Calculations on TiCo3B2 [P6/mmm] with HSE12s (remark: doubtful: the cell isn't fully relaxed) yield a lowest optical phonon frequency at Γ (imaginary shown as negative) of 138.0 cm^-1.
Calculations on KSc2Br6 [P-31m] with optPBE-vdW (remark: doubtful: it includes the strain energy of another functional's geometry) yield a heat of formation of -1.97 eV per atom.
With HSE06 hybrid DFT, we obtain for Sr2Pd3Ag4 [Fmmm] a computed band gap of 0.00 eV.
With PET-OMat-S (machine-learned potential), we obtain for MgGa2S2Se2 [P1] an average volume per atom of 24.6 A^3/atom.
With r2SCAN+D3(BJ), we obtain for borazine (BNH2) a direction-averaged hole mass m_h (harmonic mean) of 5.024 m_e.
Calculations on V2Mn3CoGe2 [R3m] (in the unit cell of V2Mn3CoSn2) with HSE06 hybrid DFT (remark: doubtful) yield a computed band gap of 0.90 eV.
With SCAN, we obtain for ZrOsCoGa [F-43m] an electronic density of states near the Fermi level (within about 0.2 eV) of 0.162 states/eV per atom and a Fermi-surface average of v_F of 1.892 10⁵ m/s.
With MACE-MPA-0 (machine-learned potential), we obtain for Ti4Mn2Ir4NiPtAl4 [I-42m] a K_0 of 177 GPa.